DFT results

Sn2WCrS8 (Pmm2) by DFT-PBEsol (remark: doubtful: the cells may differ in a second way, such as a distortion that only some of them made, so their differences needn't come from the stated change) → formation energy -0.4 eV/atom
YScAlN3 (C2/m) by SCAN (remark: doubtful: it includes the strain energy of another functional's geometry) → formation energy -1.7 eV/atom
Ag3SBr (R32) by DFT-PBEsol → formation energy -0.1 eV/atom
MgSiO3 (C2/m) by optB88-vdW (remark: doubtful: it includes the strain energy of another functional's geometry) → formation energy -3.1 eV/atom; vs expt.: MgSiO3 (enstatite, Pbca): formation enthalpy -1546.8 kJ/mol (298 K)
AuCu3Sn4 (P2/m) by SevenNet-l3i5 (machine-learned potential) → formation energy -0.1 eV/atom
ordered Hf0.5Ti0.5VSi4 (Cm) by DFT-PBEsol → formation energy -0.5 eV/atom
Ge2Ga2O5 (P-3m1) by rVV10 → formation energy -1.3 eV/atom
ordered GeS0.25Se0.5Te0.25 (Pm) by LAK (remark: doubtful: it includes the strain energy of another functional's geometry) → formation energy -0.1 eV/atom